Within HSE06 on r²SCAN+rVV10 geometries, Ge-doped wurtzite Al0.67Sc0.33N with Ge on 6.25% of cation sites and charge-compensating vacancies on 2.08% of cation sites (σ = 0, Al28Sc16Ge3N48 SQS (one configuration), homogeneous P reversal, wurtzite → h-BN-like → inverted wurtzite) (remark: not checked against measurements) is found to have a switching barrier of 102.3 meV per formula unit.
Within r²SCAN+rVV10, wurtzite Al0.83Sc0.17N with Y on 12.5% of the cation sites (stress-free, one quasi-random Al34Sc8Y6N48 cell, uniform polarization reversal through the layered hexagonal structure) (remark: not checked against measurements) is found to have a switching barrier of 143.2 meV per formula unit and an energy of the reversed state relative to the start, with the dopants left in place of -0.5 meV per formula unit.